First-principles data

Q: What does MACE-MPA-0 (machine-learned potential) give for ZrHfNb2N4 (P3m1)?
A: The ΔEf is -1.43 eV atom⁻¹.

Experiment gives BaO2 (I4/mmm) a formation enthalpy of -151.9 kcal/mol (single crystal, 298 K).
Q: What does DFT-HSE06 give for orthorhombic BaO2 (barium peroxide) (Cmcm, orthorhombic) (remark: doubtful: it relaxed to a cell whose proportions differ from the given one's by over 8%)?
A: The ΔEf is -1.87 eV atom⁻¹.